Computed values

crystal	space group	method	slope of ln(magnetic moment) vs. ln(volume)	hydrostatic bulk modulus [GPa]
V5Ru4Pt	P4/mmm	r²SCAN	3.92	222
V₃(PO₄)₂	P2₁/c	r2SCAN+U	0.13	47.3
ZrMnGe	P4/nmm	r²SCAN	0.67	119
Sc₂CoAuC	P4/mmm	r²SCAN	2.98	133
MnPtGeO6	P-31c	r2SCAN+U	2.72	170
FeCoNi₆	P4/mmm	r²SCAN	0.38	214
MnCoZn₂	I4/mmm	r²SCAN	0.53	131
TiAuZnAl	Pmmm	r²SCAN	4.76	129
Zr₂Fe₂In	Cmmm	r²SCAN	1.35	106
CoRuP	Pnma	r²SCAN	1.32	253
FeNi₆Pt₅	Immm	r²SCAN	0.76	227
Sc5Nb	Cmmm	r²SCAN	2.37	64.1
Ca₃Ni₂PdPt₆	R3̄m	r²SCAN	2.47	145
La₅In₂Te₂	Cmce	r2SCAN+rVV10	2.40	49.7
Fe₅Zn₂Al	I4/mmm	r²SCAN	0.51	153
CoPt2Al4	R-3m	r²SCAN	7.17	157